DFT results

Formula; Symmetry; Theory; Mass density [g/cc]; Formation energy ΔEcp relative to the most competing phases [meV/atom]; E_coh [eV atom⁻¹]; experiment
ordered Ba0.5Sr0.5Y2O4; No. 26; r²SCAN; 5.56; 4; 6.68; -
potassium tetracyanocuprate(I) (K3Cu(CN)4); No. 161; r2SCAN+rVV10; 2.15; 63; 5.08; density 2.03 g/cm³
CuTaO3; C2/m; r²SCAN; 7.08; 42; 6.32; -
ordered InAs0.25P0.75; No. 121; r²SCAN; 4.93; 3; 3.21; -